DFT results

Fe3OF5 (space group Pm) was studied in r2SCAN+U, where its net magnetic moment μ equals 0.00 Bohr magnetons per atom. Within r²SCAN, Sc6Mn2Ga (space group Immm) is found to have a net magnetic moment μ of 0.45 Bohr magnetons per atom. Rh2Pt5 (space group C2/m) was studied in r²SCAN, where its net magnetic moment μ equals 0.57 Bohr magnetons per atom. Within r2SCAN+U, Cu<sub>3</sub>Fe(PO<sub>4</sub>)<sub>4</sub> (space group Pm) is found to have a net magnetic moment μ of 0.23 Bohr magnetons per atom. Within r²SCAN, Ag(BF<sub>4</sub>)<sub>3</sub> (space group R3c) is found to have a net magnetic moment μ of 0.12 Bohr magnetons per atom. Within r2SCAN+U+rVV10, Rb<sub>2</sub>KTiCl<sub>6</sub> (space group Immm) is found to have a net magnetic moment μ of 0.10 Bohr magnetons per atom. Within r²SCAN, ZrTi<sub>3</sub>Ir<sub>4</sub> (space group P4/mmm) is found to have a net magnetic moment μ of 0.00 Bohr magnetons per atom. Within r2SCAN+rVV10, BaEuMgAs2 (space group Cmc21) is found to have a net magnetic moment μ of 1.40 Bohr magnetons per atom.